Calculations on the Ni3AuBi8(0001) surface in R-3, no. 148 (7.5 Å thick film) with HISS (remark: doubtful: the cells may differ in a second way, such as a distortion that only some of them made, so their differences needn't come from the stated change) yield an average DOS within approximately ±0.2 eV of the Fermi level of 0.363 states/eV per atom.
With hybrid DFT (HSE06), we obtain for ZrFeNiSi2 in I-4m2, no. 119 an average DOS within approximately ±0.2 eV of the Fermi level of 0.320 states/eV per atom.
Calculations on a (101) film of Lu2BiO2 (≈7-Å-thick layer with the outermost Lu substituted by La, indices in the ordered crystal's lattice basis) with N12 yield an average DOS within approximately ±0.2 eV of the Fermi level of 0.272 states/eV per atom.
Calculations on Mn4CuAl5 in P4/mmm, no. 123 with DFT (r2SCAN) yield an average DOS within approximately ±0.2 eV of the Fermi level of 0.445 states/eV per atom, a spin polarization near E_F of -29.03 %, a Hill shear modulus of 80.71 GPa, a VRH-averaged elastic modulus E of 195.3 GPa, a C11 of 257.4 GPa and a C12 of 25.69 GPa.
Calculations on the RuPt(11-20) surface in P-6m2, no. 187 (5.5 Å thick film) with DFT (PBEsol) yield an average DOS within approximately ±0.2 eV of the Fermi level of 1.659 states/eV per atom.
Calculations on Ni5AsTe2 in I4/mmm, no. 139 with rVV10 yield an average DOS within approximately ±0.2 eV of the Fermi level of 0.810 states/eV per atom, a Hill shear modulus of 19.01 GPa, a VRH-averaged elastic modulus E of 49.93 GPa, a C11 of 100.7 GPa, a C12 of -10.73 GPa and a C13 of 40.23 GPa.
With DFT (PBEsol), we obtain for the Nb4WSi3(101) surface in I4/mcm, no. 140 (11.2 Å thick film) an average DOS within approximately ±0.2 eV of the Fermi level of 0.540 states/eV per atom.
With r²SCAN-L, we obtain for PtSeTe in P2_1/m, no. 11 an average DOS within approximately ±0.2 eV of the Fermi level of 0.324 states/eV per atom.
With DFT (r2SCAN), we obtain for a (0001) film of Mn3Co (thickness ~8 Å, Ir replacing the outermost Co atoms) an average DOS within approximately ±0.2 eV of the Fermi level of 0.965 states/eV per atom.
With rVV10, we obtain for TiSTe in R-3m an average DOS within approximately ±0.2 eV of the Fermi level of 0.499 states/eV per atom.
Calculations on the MgAuZn2(100) surface in I-4m2, no. 119 (10.1 Å thick film) with HSEsol+SOC yield an average DOS within approximately ±0.2 eV of the Fermi level of 0.271 states/eV per atom.
With OFR2, we obtain for Y4RuIr2 in R-3m, no. 166 an average DOS within approximately ±0.2 eV of the Fermi level of 0.491 states/eV per atom.